{"formula": "Rh3NiAl6", "sg": "P3m1", "xc": "PET-OMat-S (machine-learned potential)", "ΔHf [eV atom⁻¹]": -0.77}
{"formula": "TlCoBiCl₆ (112̄0) surface", "sg": "P312, #149", "case": "t_film = 6.7 Å", "xc": "r2SCAN meta-GGA", "net spin moment [μ_B/atom]": 0.33}
{"formula": "stannite copper zinc germanium selenide", "sg": "I4̄2m, #121", "case": "Sn_Zn center, sublattice concentration 1/4", "xc": "WC", "theoretical HOMO-LUMO gap [eV]": 0.000}
{"formula": "Hf₂VTe₆", "sg": "C2/m, #12", "case": "2D form, 2 ML", "xc": "HSE06+D3(BJ)", "workfunction [eV]": 5.41}
{"formula": "Ag₂V₃S₆Se", "sg": "P6̄2m, #189", "xc": "HSE06 hybrid DFT", "theoretical band gap [eV]": 0.00}
{"formula": "MnPdS₂", "sg": "R3̄m, #166", "xc": "MACE-MPA-0 (machine-learned potential)", "bulk modulus [GPa]": 83}
{"formula": "ordered Hf₀.₅Zr₀.₂₅Ti₀.₂₅Se₂", "sg": "P3m1, #156", "xc": "rVV10", "average DOS within approximately ±0.4 eV of the Fermi level [states/eV per atom]": 0.220}
{"formula": "YNi₄Cu₈", "sg": "C2/m, #12", "case": "Hᵢ (q = 0) center, 26-atom simulation cell", "xc": "HSE06 hybrid DFT", "average DOS within approximately ±0.4 eV of the Fermi level [states/eV per atom]": 0.316}
{"formula": "LuAlLa₆O₂", "sg": "Pmma, #51", "xc": "MACE-MPA-0 (machine-learned potential)", "bulk modulus [GPa]": 59}
{"formula": "Nb₄AgSnC₂ (112̄0) surface", "sg": "P6̄m2, #187", "case": "t_film = 6.3 Å", "xc": "HISS", "workfunction [eV]": 3.73}
{"formula": "Fr₂Tl₃I₅ (010) surface", "sg": "C2/m, #12", "case": "t_film = 5.1 Å", "xc": "HSEsol", "theoretical lowest direct bandgap [eV]": 3.946}
{"formula": "Ru4Pt", "sg": "P63/mmc", "case": "Pd substituting for Pt, 25% Pd", "xc": "DFT (PBEsol)", "average DOS within approximately ±0.4 eV of the Fermi level [states/eV per atom]": 0.936}
{"formula": "Ti₂Pt₂InBi", "sg": "Fdd2, #43", "case": "Ir_Pt center, sublattice concentration 1/8", "xc": "r2SCAN meta-GGA", "remark": "doubtful: the moment doesn't fit the electron count, so bands are partly filled on this k-mesh", "theoretical widest gap in the density of states around EF [eV]": 0.774, "theoretical HOMO-LUMO gap [eV]": 0.000}
{"formula": "BaSrPtZn (112̄0) surface", "sg": "R3m, #160", "case": "t_film = 6.7 Å", "xc": "r2SCAN meta-GGA", "theoretical band gap [eV]": 0.00}
{"formula": "PtNi₃Si₅", "sg": "P3m1, #156", "xc": "optB88-vdW", "average DOS within approximately ±0.4 eV of the Fermi level [states/eV per atom]": 0.297}
{"formula": "Ba₂TiRuO₆", "sg": "I4/mmm, #139", "xc": "SCAN+rVV10", "average DOS within approximately ±0.4 eV of the Fermi level [states/eV per atom]": 0.225, "DOS spin polarization near EF [%]": -98.54, "highest spin moment of any atom [μB]": 1.384}